Calculated properties

Compound, Case, Functional, Remark, "Defect-induced change in the 2p binding energy of one germanium atom 2.7 Å from the center of the defect (initial-state model, relative to the perfect crystal) [eV]", "Ge 2p ΔBE (initial state, defective minus perfect crystal, 2-atom average at 2.8 Å from the defect center) [eV]", "Ge 2p ΔBE (initial state, defective minus perfect crystal, 3-atom average at 3.1 Å from the defect center) [eV]", "Ge 2p ΔBE (initial state, defective minus perfect crystal, 2-atom average at 4.0 Å from the defect center) [eV]", "ΔEB(Ge 2p) relative to the perfect crystal (initial state, mean of 2 atoms 4.1 Å from the defect centre, 3rd highest value among 3 kinds of site there) [eV]", Initial-state Ge 2p core-level binding energy shift relative to the pristine crystal for an atom 4.1 Å from the defect center (2nd highest value among 3 inequivalent site types at that distance) [eV]
Ge, "S_Ge–V_Ge pair, at the measured lattice, charge 0", r²SCAN, such values missed their lab check; the ground state's spin is unsure; one k-point can split like atoms by about 0.3 eV, -0.67, 0.16, 0.68, 0.16, -0.23, -0.13